Simulation summary

Ti2InN (R-3m) by DFT (r2SCAN) → net magnetic moment μ 0.00 μB/atom
TiAuAl (I4mm) by DFT (r2SCAN) → net magnetic moment μ 0.00 μB/atom
TiV4WSi2 (Pm) by DFT (r2SCAN) → net magnetic moment μ 0.00 μB/atom
SrIF5 (Cm) by PBE0 → net magnetic moment μ 0.00 μB/atom
lithium indium ditelluride (P-4m2) by r2SCAN+rVV10 → net magnetic moment μ 0.00 μB/atom
LiSiB (P63mc) by DFT (r2SCAN) → net magnetic moment μ 0.00 μB/atom
SrMg3Ga2 (P6/mmm) by DFT (r2SCAN) → net magnetic moment μ 0.00 μB/atom
CsTa2RuTe3 (P21/m) by vdW-DF3-opt2 → net magnetic moment μ 0.00 μB/atom
HfZr2TiReOs3 (P4mm) by DFT-PBEsol → net magnetic moment μ 0.00 μB/atom
Cd2InAsS2 (Cmc21) by hybrid DFT (HSE06) → net magnetic moment μ 0.00 μB/atom
TlDyI3Br (Pc) by r2SCAN+rVV10 (remark: 4f moments left out) → net magnetic moment μ 0.00 μB/atom
SnSe (P63/mmc) by r2SCAN+rVV10 → net magnetic moment μ 0.00 μB/atom
molybdenum(IV) telluride (C2/m) by DFT (r2SCAN) → net magnetic moment μ 0.00 μB/atom
Na2ThAs2 (P-3m1) by r2SCAN+rVV10 → net magnetic moment μ 0.00 μB/atom
TlScZr3Ti4O16 (P1) by r2SCANh → net magnetic moment μ 0.00 μB/atom
CuGe2O5 (Pmc21) by hybrid DFT (HSE06) → net magnetic moment μ 0.00 μB/atom